Relaxed structures from a DFT study of cyclo[C(CH3)(SiH)CHCHCHCH] adsorbed on Si-terminated ZrSi2(021) (axes c < a < b)

They can include metastable forms and reference structures, such as a clean host or a free molecule. Learned potentials proposed many of the starting structures, and made any amorphous part.

A slab (C6H8Si37Zr18), relaxed in rev-vdW-DF2 with the first 30 atoms held:
69
Lattice="9.9472 0 0 -3.7619 9.2084 0 0 0 27.5" pbc="T T F"
Si 2.498 0.55 6
Si 4.559 3.619 6
Si 6.621 6.689 6
Si 7.399 1.712 6.352
Si -0.487 4.781 6.352
Si 1.575 7.851 6.352
Zr 9.669 0.187 7.045
Zr 1.783 3.256 7.045
Zr 3.845 6.326 7.045
Zr 4.782 1.242 7.301
Zr 6.844 4.311 7.301
Zr -1.041 7.381 7.301
Si -0.833 2.787 7.993
Si 1.229 5.856 7.993
Si 3.291 8.926 7.993
Si 2.007 0.879 8.345
Si 4.068 3.949 8.345
Si 6.13 7.018 8.345
Si 5.917 2.707 9.291
Si -1.969 5.777 9.291
Si 0.093 8.846 9.291
Si 8.756 0.8 9.642
Si 0.871 3.869 9.642
Si 2.932 6.939 9.642
Zr 3.141 2.345 10.335
Zr 5.202 5.414 10.335
Zr -2.683 8.484 10.335
Zr 6.14 0.33 10.591
Zr 8.202 3.4 10.591
Zr 0.316 6.469 10.591
Si 0.519 1.875 11.299
Si 2.577 4.969 11.261
Si 4.636 8.022 11.265
Si 5.393 3.07 11.662
Si -2.499 6.127 11.663
Si -0.422 9.186 11.663
Si 7.216 1.841 12.583
Si -0.668 4.901 12.584
Si 1.397 7.972 12.624
Si 2.292 2.97 12.975
Si 4.313 6.01 12.974
Si -3.556 9.049 13.013
Zr 4.561 1.393 13.64
Zr 6.606 4.47 13.65
Zr -1.277 7.494 13.654
Zr 3.756 8.643 13.825
Zr -0.431 2.515 13.853
Zr 1.669 5.553 13.852
Si 1.781 1.136 14.467
Si 3.889 4.099 14.529
Si 5.899 7.106 14.534
Si 7.022 1.96 14.928
Si -0.854 5.028 14.926
Si 1.356 8.079 15.01
H -1.469 7.843 15.712
Si -0.567 9.165 15.862
H 3.647 2.398 17.737
C 3.165 0.173 17.802
H 1.159 1.014 17.894
C 4.009 1.388 17.924
H -2.552 8.453 18.074
C 5.286 1.013 18.243
H 0.026 7.224 18.192
C 0.324 8.271 18.157
C 1.732 0.18 18.324
H 6.141 1.681 18.344
C 1.574 8.786 18.387
H 2.471 8.209 18.608
H 1.74 0.291 19.419

A slab (C6H8Si37Zr18), relaxed in rev-vdW-DF2 with the first 30 atoms held:
69
Lattice="9.9472 0 0 -3.7619 9.2084 0 0 0 27.5" pbc="T T F"
Si 2.498 0.55 6
Si 4.559 3.619 6
Si 6.621 6.689 6
Si 7.399 1.712 6.352
Si -0.487 4.781 6.352
Si 1.575 7.851 6.352
Zr 9.669 0.187 7.045
Zr 1.783 3.256 7.045
Zr 3.845 6.326 7.045
Zr 4.782 1.242 7.301
Zr 6.844 4.311 7.301
Zr -1.041 7.381 7.301
Si -0.833 2.787 7.993
Si 1.229 5.856 7.993
Si 3.291 8.926 7.993
Si 2.007 0.879 8.345
Si 4.068 3.949 8.345
Si 6.13 7.018 8.345
Si 5.917 2.707 9.291
Si -1.969 5.777 9.291
Si 0.093 8.846 9.291
Si 8.756 0.8 9.642
Si 0.871 3.869 9.642
Si 2.932 6.939 9.642
Zr 3.141 2.345 10.335
Zr 5.202 5.414 10.335
Zr -2.683 8.484 10.335
Zr 6.14 0.33 10.591
Zr 8.202 3.4 10.591
Zr 0.316 6.469 10.591
Si 0.519 1.875 11.298
Si 2.577 4.969 11.262
Si 4.636 8.022 11.264
Si 5.393 3.07 11.662
Si -2.498 6.128 11.665
Si -0.422 9.185 11.664
Si 7.215 1.841 12.583
Si -0.667 4.902 12.584
Si 1.398 7.972 12.623
Si 2.292 2.971 12.976
Si 4.313 6.011 12.975
Si -3.556 9.048 13.011
Zr 4.56 1.394 13.64
Zr 6.606 4.471 13.65
Zr -1.275 7.494 13.658
Zr 3.758 8.644 13.823
Zr -0.432 2.516 13.852
Zr 1.67 5.555 13.855
Si 1.776 1.134 14.463
Si 3.889 4.101 14.529
Si 5.9 7.106 14.534
Si 7.022 1.96 14.928
Si -0.853 5.028 14.926
Si 1.36 8.088 15.009
H -1.45 7.847 15.725
Si -0.563 9.181 15.86
H 3.412 2.478 17.664
C 3.18 0.216 17.797
H 1.093 0.828 17.905
C 3.887 1.52 17.871
H -2.414 8.29 18.136
C 5.204 1.296 18.17
H 5.98 2.058 18.235
H 0.282 7.36 18.234
C 0.464 8.432 18.162
C 1.765 0.078 18.348
C 1.653 9.089 18.35
H 2.612 8.62 18.566
H 1.777 0.223 19.439

A slab (C6H8Si37Zr18), relaxed in rev-vdW-DF2 with the first 30 atoms held:
69
Lattice="9.9472 0 0 -3.7619 9.2084 0 0 0 27.5" pbc="T T F"
Si 2.498 0.55 6
Si 4.559 3.619 6
Si 6.621 6.689 6
Si 7.399 1.712 6.352
Si -0.487 4.781 6.352
Si 1.575 7.851 6.352
Zr 9.669 0.187 7.045
Zr 1.783 3.256 7.045
Zr 3.845 6.326 7.045
Zr 4.782 1.242 7.301
Zr 6.844 4.311 7.301
Zr -1.041 7.381 7.301
Si -0.833 2.787 7.993
Si 1.229 5.856 7.993
Si 3.291 8.926 7.993
Si 2.007 0.879 8.345
Si 4.068 3.949 8.345
Si 6.13 7.018 8.345
Si 5.917 2.707 9.291
Si -1.969 5.777 9.291
Si 0.093 8.846 9.291
Si 8.756 0.8 9.642
Si 0.871 3.869 9.642
Si 2.932 6.939 9.642
Zr 3.141 2.345 10.335
Zr 5.202 5.414 10.335
Zr -2.683 8.484 10.335
Zr 6.14 0.33 10.591
Zr 8.202 3.4 10.591
Zr 0.316 6.469 10.591
Si 0.509 1.885 11.291
Si 2.563 4.949 11.294
Si 4.635 8.034 11.294
Si 5.433 2.998 11.604
Si -2.421 6.115 11.604
Si -0.407 9.182 11.643
Si 7.274 1.791 12.611
Si -0.608 4.867 12.611
Si 1.435 7.945 12.577
Si 4.338 5.995 13.014
Si 2.277 2.93 13.112
Si -3.551 9.062 13.112
Zr 6.684 4.419 13.444
Zr 4.562 1.368 13.589
Zr -1.241 7.537 13.589
Zr -0.367 2.474 13.861
Zr 1.678 5.591 13.875
Zr 3.705 8.61 13.875
Si 4.095 4.021 14.457
Si 6.072 6.966 14.457
Si 1.854 0.982 14.566
Si 1.129 8.15 14.89
Si 6.978 1.978 14.987
Si -0.893 5.07 14.987
Si 7.087 4.148 16.15
C 4.173 4.634 16.357
C 3.322 5.858 16.42
C 5.535 6.663 16.356
C 4.081 6.986 16.421
H 2.225 5.837 16.495
H 3.685 8.01 16.496
C 5.574 5.165 16.834
H 3.81 3.795 16.973
H 6.175 7.316 16.972
H 7.856 3.633 17.33
C 5.616 5.137 18.374
H 5.56 4.104 18.751
H 6.551 5.581 18.75
H 4.772 5.704 18.801

A slab (C6H8Si37Zr18), relaxed in rev-vdW-DF2 with the first 30 atoms held:
69
Lattice="9.9472 0 0 -3.7619 9.2084 0 0 0 27.5" pbc="T T F"
Si 2.498 0.55 6
Si 4.559 3.619 6
Si 6.621 6.689 6
Si 7.399 1.712 6.352
Si -0.487 4.781 6.352
Si 1.575 7.851 6.352
Zr 9.669 0.187 7.045
Zr 1.783 3.256 7.045
Zr 3.845 6.326 7.045
Zr 4.782 1.242 7.301
Zr 6.844 4.311 7.301
Zr -1.041 7.381 7.301
Si -0.833 2.787 7.993
Si 1.229 5.856 7.993
Si 3.291 8.926 7.993
Si 2.007 0.879 8.345
Si 4.068 3.949 8.345
Si 6.13 7.018 8.345
Si 5.917 2.707 9.291
Si -1.969 5.777 9.291
Si 0.093 8.846 9.291
Si 8.756 0.8 9.642
Si 0.871 3.869 9.642
Si 2.932 6.939 9.642
Zr 3.141 2.345 10.335
Zr 5.202 5.414 10.335
Zr -2.683 8.484 10.335
Zr 6.14 0.33 10.591
Zr 8.202 3.4 10.591
Zr 0.316 6.469 10.591
Si 0.501 1.88 11.265
Si 2.566 4.948 11.287
Si 4.63 8.027 11.266
Si 5.419 3.034 11.645
Si -2.467 6.111 11.649
Si -0.417 9.179 11.658
Si 7.223 1.83 12.595
Si -0.646 4.897 12.606
Si 1.418 7.949 12.583
Si -3.568 9.121 12.928
Si 2.235 2.908 13.025
Si 4.346 6.084 12.955
Zr 4.559 1.368 13.638
Zr -1.261 7.532 13.629
Zr 6.622 4.458 13.663
Zr -0.4 2.485 13.847
Zr 3.718 8.658 13.831
Zr 1.689 5.569 13.87
Si 3.982 4.036 14.376
Si 1.77 0.906 14.499
Si 5.96 7.213 14.482
Si 7.034 1.973 14.946
Si 1.206 8.113 14.917
Si -0.878 5.022 14.955
Si 6.077 5.509 16.103
H 2.428 2.561 16.217
C 3.233 4.673 16.17
H 2.258 5.225 16.175
C 3.204 3.257 16.539
H 3.657 7.386 17.036
C 4.308 5.312 17.054
H 6.959 5.948 17.239
C 4.191 2.996 17.512
C 3.919 6.604 17.764
H 4.427 2.01 17.909
C 4.802 4.184 17.863
H 3.049 6.436 18.422
H 4.75 6.98 18.379
H 5.584 4.293 18.616

A slab (C6H8Si37Zr18), relaxed in rev-vdW-DF2 with the first 30 atoms held:
69
Lattice="9.9472 0 0 -3.7619 9.2084 0 0 0 27.5" pbc="T T F"
Si 2.498 0.55 6
Si 4.559 3.619 6
Si 6.621 6.689 6
Si 7.399 1.712 6.352
Si -0.487 4.781 6.352
Si 1.575 7.851 6.352
Zr 9.669 0.187 7.045
Zr 1.783 3.256 7.045
Zr 3.845 6.326 7.045
Zr 4.782 1.242 7.301
Zr 6.844 4.311 7.301
Zr -1.041 7.381 7.301
Si -0.833 2.787 7.993
Si 1.229 5.856 7.993
Si 3.291 8.926 7.993
Si 2.007 0.879 8.345
Si 4.068 3.949 8.345
Si 6.13 7.018 8.345
Si 5.917 2.707 9.291
Si -1.969 5.777 9.291
Si 0.093 8.846 9.291
Si 8.756 0.8 9.642
Si 0.871 3.869 9.642
Si 2.932 6.939 9.642
Zr 3.141 2.345 10.335
Zr 5.202 5.414 10.335
Zr -2.683 8.484 10.335
Zr 6.14 0.33 10.591
Zr 8.202 3.4 10.591
Zr 0.316 6.469 10.591
Si 0.52 1.896 11.296
Si 2.581 4.969 11.274
Si 4.628 8.018 11.29
Si 3.385 0.003 11.628
Si -2.48 6.084 11.616
Si 5.398 3.04 11.673
Si 7.252 1.801 12.574
Si -0.648 4.898 12.627
Si 1.395 7.976 12.617
Si 4.309 5.995 12.959
Si -3.604 9.066 12.993
Si 2.289 2.934 13.126
Zr -1.283 7.504 13.463
Zr 6.603 4.444 13.606
Zr 4.584 1.407 13.67
Zr 1.693 5.573 13.841
Zr -0.406 2.513 13.854
Zr 3.681 8.617 13.894
Si 1.877 0.842 14.432
Si 3.957 4.17 14.532
Si 5.968 7.168 14.496
Si 7.058 1.962 14.903
Si -0.822 5.148 15.007
Si 1.12 7.995 15.05
Si -2.138 7.008 16.059
C 1.993 0.711 16.39
C 3.195 1.583 16.596
H 3.147 2.674 16.618
C 4.317 0.842 16.807
C 0.262 8.588 16.761
H 1.082 1.063 16.899
C -1.29 8.529 16.942
H 5.302 1.253 17.023
H 7.188 6.146 17.119
H 0.784 8 17.536
C -1.614 8.464 18.449
H -2.702 8.487 18.617
H -1.224 7.535 18.894
H 2.597 0.107 18.986
